At the r²SCAN+rVV10 level, LiSn2BrCl4 (space group C2/m) shows an atomic volume of 24.3 A^3/atom.
At the HSE06 level, a Si-for-Hf substitution neighboring a Si-for-Hf substitution in monoclinic HfO₂ (space group P2₁/c) shows an E(0/+1) - E_VBM of 0.93 eV, a donor ionization energy (0/+1) of 4.76 eV, an E(-2/0) - E_VBM of 4.80 eV and an E_CBM - E(-2/0) of 0.88 eV.
At the r²SCAN level, a random alloy of Pt3In0.25Zr0.75 (space group Pm-3m) shows an alloy mixing energy E_mix of -30.8 meV per atom, a regular-solution coefficient of the mixing energy of -0.657 eV per shared site, a density of 17.45 g/cm³ and a relative volume of mixing ΔV_mix/V_Vegard of 0.0 %.
According to r²SCAN, the AlVMoO₇ (100) surface (space group Pnma) (outermost layer O, subsurface MoO₂) has a Δz of surface O (positive away from the slab center) of -0.09 Å.